Computed values

Si (silicon) (space group Fd-3m), W_i at the 90° Shockley partial, Burgers vector 1/6⟨112⟩, line along ⟨110⟩, glide plane (111), core structure: glide set, with the single-period reconstruction, one defect per 15.4 Å of line
functional: HSE06 on r2SCAN geometries
remark: the same calculation in r2SCAN missed its lab check
defect–dislocation binding energy for q = 0, positive for attraction: 0.87 eV
defect–dislocation binding energy for q = +1, positive for attraction: 0.81 eV

GaAs(110)-supported Re_6 cluster (bare support), lowest flat-lying form
functional: r2SCAN+rVV10
remark: the flat form isn't level
d_min(Re-Re) in the cluster: 2.34 angstrom
shortest distance to a surface As atom: 2.46 angstrom
Bader net charge on the supported cluster (positive = electron-deficient): 0.55 e
cluster net spin magnetic moment from Hirshfeld analysis: 1.5 μ_B
metal–support adhesion energy of the whole cluster, with the free cluster held in its adsorbed shape (positive if bound): 9.85 eV

amorphous oxide of In and Ga in the atomic ratio 1:2, Ga atom (bonded to 5 O; 3.80 Å from the defect) at an O vacancy (charge +2; the missing O was bonded to 3 Ga; nearest metals Ga at 1.9 Å, Ga at 2.2 Å, Ga at 2.6 Å, In at 2.8 Å and Ga at 3.1 Å)
functional: HSE06 on r2SCAN geometries
remark: such values missed their lab check; a learned potential made the glass; includes a lasting rearrangement of the glass
⁷¹Ga quadrupole coupling C_Q (eQV_zz/h): -9.2 MHz

surface reaction HCOO_ads → CO2_ads + H_ads on single-crystal Rh(100)
functional: rev-vdW-DF2
remark: this method missed its lab check
activation barrier relative to the adsorbed reactant: 0.59 eV

vitreous GeSe, reaction Ge-Se + CH3OH → Ge-OCH3 + H-Se of one molecule with one Ge-Se bond, at the bond with the lowest transition state found
functional: r2SCAN on r2SCAN+rVV10 geometries
remark: barely checked against measurements; a learned potential made the glass; probably about 0.2 eV too low, to judge by coupled cluster on molecules; a higher saddle may lie on the way
activation barrier ΔE‡ referenced to the molecule's most stable precursor state at the bond: 1.29 eV

reaction Ir(MeCp)(cod)* + O* → Ir(MeCp)* + cyclo[CH(O)CH2CH2CHCHCH2CH2CH]* on Ir(111) precovered with 7.4 O per nm², 1.61 nm² cell, cod: 1,5-cyclooctadiene
functional: RPBE//rev-vdW-DF2
remark: the clean surface's value is doubtful; DFT didn't follow the whole path; it binds differently on the clean surface; the clean surface's cell may differ in width
TS energy shift, covered minus clean surface, gas-referenced: 0.88 eV

Os (osmium) (space group P6_3/mmc), In diffusing by the vacancy mechanism, on Os's site, paired with a vacancy of Os
functional: PBEsol on r2SCAN geometries
remark: not checked against measurements
activation energy for migration within the (001) plane: 3.38 eV
upper bound on the migration barrier for three-dimensional diffusion: 3.54 eV
highest transition-state energy among the impurity hops, referenced to the ground-state impurity–vacancy complex: 1.17 eV
impurity–vacancy binding energy (positive if attractive): 0.79 eV

gas-phase dissociation ZnMe(iBu) → ZnMe + iBu
functional: CCSD(T)//ωB97X-D3(BJ)
remark: not checked against measurements
ΔE_diss(0 K): 3.15 eV

hydroxylated (101) face of α-cristobalite SiO2 with 4.9 OH nm⁻² present as single silanols, band of the C-C stretch of CH bonded to two C and Ru (mixed with the bend of CH bonded to two C and Ru; C-C stretch of CH2 bonded to two C; the higher in wavenumber of 2 such; one mode per cell) at the reacting site before the step O-Ru(EtCp)* + N2H4 → O-Ru(NHNH2)* + EtCpH (earlier: Ru(EtCp)(dmpd) binds at O-H and loses dmpd as Hdmpd; dmpd = 2,4-dimethylpentadienyl), 1.6 nm² cell
functional: rev-vdW-DF2
remark: such values missed their lab check in r2SCAN+rVV10
vibrational frequency in the harmonic approximation: 1444 cm⁻¹

monoclinic HfO2 (space group P21/c), N on O's site next to a vacancy of O, on the O site with 4 Hf neighbours at a mean 2.20 Å and the O site with 4 Hf neighbours at a mean 2.20 Å, net spin 1 μB at charge 0 and 0 μB at charge -1, in a metastable form at charge 0
functional: DD-r2SCAN
remark: such values missed their lab check
Franck–Condon energy EFC in final charge state 0, from the ground-state geometry of initial charge state -1: 0.99 eV
mean number of phonons emitted (Huang–Rhys factor) on relaxing in charge state 0 from the charge -1 geometry: 29
effective phonon energy ħΩ in charge state 0, along the 0/-1 configuration coordinate: 27 meV
Franck–Condon energy EFC in final charge state -1, from the ground-state geometry of initial charge state 0: 0.97 eV
mean number of phonons emitted (Huang–Rhys factor) on relaxing in charge state -1 from the charge 0 geometry: 28
effective phonon energy ħΩ in charge state -1, along the 0/-1 configuration coordinate: 28 meV

reaction Si2Cl6* → 2 SiCl3* on Si-terminated PtSi(011) (axes b < a < c) precovered with 17.7 Pt per nm², 1.58 nm² cell
functional: rev-vdW-DF2
remark: this method missed its lab check on clean surfaces' barriers; a lower path, on which other bonds change too, may exist; only an estimate, as no saddle converged
activation barrier relative to the adsorbed reactant: 0.56 eV
ETS relative to the gas-phase reactant: -0.21 eV

reaction TiCpCl3* → TiCl3* + (Cp)* on Al-terminated Al3Ti(110) precovered with 17.1 H per nm², 1.4 nm² cell
functional: rev-vdW-DF2
remark: this method missed its lab check on clean surfaces' barriers; the layer rearranges into a higher form than its reference, and a lower one may exist; the search may have missed a lower arrangement of the layer; the path may rise further; any barrier to entering the layer is left out; only an estimate, as no saddle converged
ETS relative to the gas-phase reactant: 0.21 eV

F at the Σ5 (001) twist GB in fcc Cu, one solute atom per 0.64 nm²
functional: DFT (r2SCAN)
remark: only its sign was checked against measurements
Rice-Wang change in work of separation per solute atom, solute at its most stable site on either fracture surface (negative if embrittling): -1.78 eV
areal change in separation energy caused by the solute, for the most favorable site on either fracture surface: -0.45 J/m2

product complex of the gas-phase protolysis Ni(CH2CHCH2)Cp + PH3 → Ni(CH2CHCH2)(PH2) + CpH, singlet
functional: r2SCAN-D4//ωB97X-D3(BJ)
remark: not checked against measurements
H_rel (298 K, separated reactants as zero): 17.3 kJ mol⁻¹

C (carbon) (space group Fd-3m), As–Be complex (AsC–BeC), charge 0, spin 1/2, about C3v symmetry, nucleus: C with 4 C at 1.53 to 1.54 Å, 4.91 Å from the atom with the most spin, mean of 3 alike
functional: r2SCAN on HSE06 geometries
remark: in a test radical the isotropic part was over 25% off the all-electron value
carbon-13 contact hyperfine coupling: 14.8 MHz
dipolar ¹³C hyperfine coupling constant T (A∥ = a_iso + 2T): 2.30 MHz

Mo at the Rh/TiN coincidence phase boundary with (111) planes facing each other and N-terminated TiN, one solute atom per 1.00 nm², matched at 16:13 surface cells, rotated by 13.9°, TiN strained by -0.4% and -0.4%
functional: DFT-PBEsol
remark: not checked against measurements; an idealized interface, with no sites tried inside the TiN
minimum segregation energy over all sites, relative to a substitutional site in bulk Rh (negative if bound): -0.73 eV